When Ni4Ta in I4/m is calculated with EAM (force field), the B_0 is 208 GPa.
We ran revTPSS on PtSi2 in Fm-3m and found that its density of states N(E) averaged over approximately E_F ± 0.2 eV is 0.305 states/eV per atom and its Fermi velocity averaged over the Fermi surface is 6.388 10⁵ m/s.
We ran DFT-r2SCAN on GaIn4LuN6 in C2/m and found that its formation energy is -0.28 eV/atom.
When Mg2ZnC3N6 in C2/m (at 16 GPa) is calculated with rev-vdW-DF2, the mean atomic volume is 9.3 Å3/atom.
We ran PBEsol+D3 on PbBaS2 in Pm and found that its electron effective mass m* is 0.22 m_0.
When Ba2CuAg3O4 in C2/m is calculated with DFT-HSE06, the ρ is 6.584 g cm⁻³, the mean nearest-neighbour distance is 2.094 Å, the cell parameter a is 11.87 Å, the unit-cell parameter b is 6.014 Å, the cell parameter along the c axis is 5.781 Å and the lattice parameter β (conventional cell) is 117.5 deg.
When MgGaP in P4/nmm is calculated with SevenNet-l3i5 (machine-learned potential) (remark: without LO-TO splitting), the ω_max(Γ) is 302 cm-1.
When Bi2BaO6 in P-31m is calculated with PBEsol+D3(BJ), the theoretical minimum direct energy gap is 1.353 eV. As measured, it has an optical gap of 2.6 eV (diffuse reflectance).
We ran DFT-r2SCAN on Ti2Sn in P-62m and found that its product of resistivity and electron mean free path along the c direction is 23.38 10⁻¹⁶ Ω m².
When Ba4SrTe5 in R-3m (+3.6% uniaxial strain along [0001], other dimensions held) is calculated with DFT-HSE06, the mean nearest-neighbour distance is 3.519 Å, the minimum first-shell distance around Ba is 3.552 Å and the maximum first-shell bond length around barium is 3.554 Å.
We ran HSEsol on InCrCu2O4 in C2/m (remark: not the ground state) and found that its net magnetic moment μ is 0.00 μB per atom.
We ran GAM on RbO2Cl in C2/c (remark: doubtful) and found that its electron effective mass m* is 2.88 m_0.
When Sc2In2Ga3N7 in R3m is calculated with PET-OMat-S (machine-learned potential), the mean atomic volume is 11.2 Å3/atom.
When scheelite LuNbO4 in I41/a is calculated with DFT-PBEsol (remark: doubtful: the cell is unstable against strain in DFT), the single-crystal elastic constant C11 is 280.5 GPa, the single-crystal elastic constant C12 is 132.1 GPa, the single-crystal elastic constant C13 is 72.42 GPa, the single-crystal elastic constant C33 is 227.0 GPa and the single-crystal elastic constant C44 is 33.43 GPa.
We ran DFT-PBEsol on IrCu3Al8 in P422 and found that its B_0 is 119 GPa.
When ZnAuRhZr in I-4m2 is calculated with AM05, the formation energy is -0.57 eV/atom.
When Mo2RuCu in Cmmm is calculated with DFT-r2SCAN, the mean atomic volume is 14.1 Å3/atom.
We ran rMS-RPBEl on ordered Mg0.5Zn0.5S in Pmc21 and found that its mean atomic volume is 21.8 Å3/atom.
When Ag2ZnPt in P-6m2 (on the lattice of PtAuAg2) is calculated with DFT-r2SCAN, the ρ(300 K) is 7.1 μΩ cm.
When Na3TeF in Pm-3m (+3.6% uniaxial strain along [111]) is calculated with DFT-PBEsol, the lowest zone-centre optic mode frequency (negative when imaginary) is 89.73 cm-1, the mean clamped-ion dielectric constant is 4.168, the orientationally averaged refractive index in the long-wavelength limit is 2.042 and the n_e − n_o is 0.030.
When Li2BaO2 in P-3m1 is calculated with DFT-r2SCAN (remark: doubtful), the hole effective mass (harmonic mean over directions) is 1.638 m_0.
We ran DFT-r2SCAN on InCdWF6 in P312 (remark: doubtful: a missing or small moment may come from starting with too little spin, or none) and found that its theoretical VBM–CBM gap is 0.00 eV.
We ran MS-PBEl on NiSrSi2 in C2/m and found that its density of states N(E) averaged over approximately E_F ± 0.4 eV is 0.341 states/eV per atom.
We ran HSE06+D3(BJ) on Hf3Te2 in I4/mmm and found that its mean atomic volume is 22.8 Å3/atom.